Computed values

[binary-encounter-Bethe (BEB) theory on Hartree-Fock orbitals with an ωB97M-V threshold] gaseous Ga(OEt)2, name: diethoxogallium (remark: not checked against measurements): total electron ionization (EI) cross-section maximum = 16.3 Å², electron energy at the peak of the ionisation cross section = 83 eV
[binary-encounter-Bethe (BEB) theory on Hartree-Fock orbitals with an ωB97M-V threshold] gaseous TiF3Cl, name: chlorotrifluorotitanium (remark: not checked against measurements; Hartree-Fock's electronic state may differ from DFT's): total electron ionization (EI) cross-section maximum = 8.16 Å², electron energy at the peak of the ionisation cross section = 102 eV
[binary-encounter-Bethe (BEB) theory on Hartree-Fock orbitals with an ωB97M-V threshold] gaseous Ge(NCO)4, name: tetrakis(isocyanato)germane (remark: not checked against measurements): total electron ionization (EI) cross-section maximum = 17.3 Å², electron energy at the peak of the ionisation cross section = 96 eV
[binary-encounter-Bethe (BEB) theory on Hartree-Fock orbitals with an ωB97M-V threshold] gaseous CuCl, name: copper monochloride (remark: not checked against measurements; Hartree-Fock's electronic state may differ from DFT's): total electron ionization (EI) cross-section maximum = 6.76 Å², electron energy at the peak of the ionisation cross section = 82 eV
[binary-encounter-Bethe (BEB) theory on Hartree-Fock orbitals with an ωB97M-V threshold] gaseous SO(OH), name: hydroxooxosulfur (remark: not checked against measurements): total electron ionization (EI) cross-section maximum = 5.79 Å², electron energy at the peak of the ionisation cross section = 90 eV
[binary-encounter-Bethe (BEB) theory on Hartree-Fock orbitals with an ωB97M-V threshold] gaseous SnBrI3, name: bromotriiodotin (remark: not checked against measurements): total electron ionization (EI) cross-section maximum = 22.1 Å², electron energy at the peak of the ionisation cross section = 56 eV
[binary-encounter-Bethe (BEB) theory on Hartree-Fock orbitals with an ωB97M-V threshold] gaseous SiMe(NMe2)3, name: tris(dimethylamino)(methyl)silane (remark: not checked against measurements): total electron ionization (EI) cross-section maximum = 28.8 Å², electron energy at the peak of the ionisation cross section = 76 eV
[binary-encounter-Bethe (BEB) theory on Hartree-Fock orbitals with an ωB97M-V threshold] gaseous ZnMe(iPr), name: isopropyl(methyl)zinc (remark: not checked against measurements): total electron ionization (EI) cross-section maximum = 14.2 Å², electron energy at the peak of the ionisation cross section = 75 eV
[binary-encounter-Bethe (BEB) theory on Hartree-Fock orbitals with an ωB97M-V threshold] gaseous CMe, name: methylcarbon (remark: not checked against measurements): total electron ionization (EI) cross-section maximum = 4.96 Å², electron energy at the peak of the ionisation cross section = 73 eV
[binary-encounter-Bethe (BEB) theory on Hartree-Fock orbitals with an ωB97M-V threshold] gaseous ZnCl2(NHMe2), name: dichloro(dimethylamine)zinc (remark: not checked against measurements): total electron ionization (EI) cross-section maximum = 16.9 Å², electron energy at the peak of the ionisation cross section = 76 eV
[binary-encounter-Bethe (BEB) theory on Hartree-Fock orbitals with an ωB97M-V threshold] gaseous Mg(EtCp), name: (ethylcyclopentadienyl)magnesium (remark: not checked against measurements): total electron ionization (EI) cross-section maximum = 19.3 Å², electron energy at the peak of the ionisation cross section = 66 eV
[binary-encounter-Bethe (BEB) theory on Hartree-Fock orbitals with an ωB97M-V threshold] gaseous Sb(OEt)2, name: diethoxoantimony (remark: not checked against measurements): total electron ionization (EI) cross-section maximum = 17.5 Å², electron energy at the peak of the ionisation cross section = 77 eV
[binary-encounter-Bethe (BEB) theory on Hartree-Fock orbitals with an ωB97M-V threshold] gaseous CoH(CO)4, name: tetracarbonylhydridocobalt (remark: not checked against measurements; its ionization threshold is unsure; Hartree-Fock's electronic state may differ from DFT's): total electron ionization (EI) cross-section maximum = 13.4 Å², electron energy at the peak of the ionisation cross section = 106 eV
[binary-encounter-Bethe (BEB) theory on Hartree-Fock orbitals with an ωB97M-V threshold] gaseous NbOCl2, name: dichlorooxoniobium (remark: not checked against measurements; Hartree-Fock's electronic state may differ from DFT's): total electron ionization (EI) cross-section maximum = 11.0 Å², electron energy at the peak of the ionisation cross section = 78 eV
[binary-encounter-Bethe (BEB) theory on Hartree-Fock orbitals with an ωB97M-V threshold] gaseous V(OMe)3, name: trimethoxovanadium (remark: not checked against measurements; Hartree-Fock's electronic state may differ from DFT's): total electron ionization (EI) cross-section maximum = 16.1 Å², electron energy at the peak of the ionisation cross section = 87 eV
[binary-encounter-Bethe (BEB) theory on Hartree-Fock orbitals with an ωB97M-V threshold] gaseous PCl, name: phosphorus monochloride (remark: not checked against measurements): total electron ionization (EI) cross-section maximum = 6.87 Å², electron energy at the peak of the ionisation cross section = 62 eV